We ran DD-PBE0 on HSE06 geometries on Cd on Ga's site next to Sn on Ga's site in wurtzite GaN (P63mc) (charge +1, spin 1/2, about Cs symmetry, nucleus: Ga with 4 N at 1.92 to 1.98 Å, 5.2 Å from the atom with the most spin, mean of 2 alike) and found that its nuclear quadrupole coupling constant (NQCC) of gallium-69 is 12.9 MHz and its ∫(ρ↑ − ρ↓) dV over the atom's Voronoi cell is 0.003 electrons.
When a titanium–hydrogen defect pair (Ti_Ga–H_i) in β-gallium oxide (charge +1, spin 1/2, on the Ga site with 6 O at a mean 2.00 Å, about C1 symmetry, nucleus: Ga with 6 O at 1.92 to 2.13 Å, 3.19 Å from the atom with the most spin) is calculated with PBEsol on HSE06 geometries, the nuclear quadrupole coupling constant (NQCC) of gallium-69 is 18.2 MHz and the ∫(ρ↑ − ρ↓) dV over the atom's Voronoi cell is 0.009 electrons.
When an aluminum–gallium defect pair (Al_Hf–Ga_Hf) in ordered Hf0.5Zr0.5O2 (Pc) (polar orthorhombic phase, Hf and Zr in alternate (001) planes, charge -1, spin 1/2, about C1 symmetry, nucleus: Ga with 4 O at 1.90 to 1.96 Å, part of the defect, 2.76 Å from the atom with the most spin) is calculated with DD-PBE0 on HSE06 geometries (remark: this charge is never the stable one), the nuclear quadrupole coupling constant (NQCC) of gallium-69 is 23.7 MHz and the ∫(ρ↑ − ρ↓) dV over the atom's Voronoi cell is -0.001 electrons.
We ran PBEsol on HSE06 geometries on Ga on C's site in C (Fd-3m) (charge 0, spin 1/2, about C3v symmetry, nucleus: Ga with 4 C at 1.78 to 1.86 Å, part of the defect, 1.86 Å from the atom with the most spin) and found that its nuclear quadrupole coupling constant (NQCC) of gallium-69 is 71.5 MHz and its ∫(ρ↑ − ρ↓) dV over the atom's Voronoi cell is 0.067 electrons.
We ran DD-PBE0 on HSE06 geometries on a carbon–gallium defect pair (C_O–Ga_Al) in alpha-alumina (charge 0, spin 1, about C1 symmetry, nucleus: Ga with 1 C at 1.90 Å and 5 O at 1.90 to 2.11 Å, part of the defect, 1.9 Å from the atom with the most spin) and found that its nuclear quadrupole coupling constant (NQCC) of gallium-69 is -46.2 MHz and its ∫(ρ↑ − ρ↓) dV over the atom's Voronoi cell is 0.025 electrons.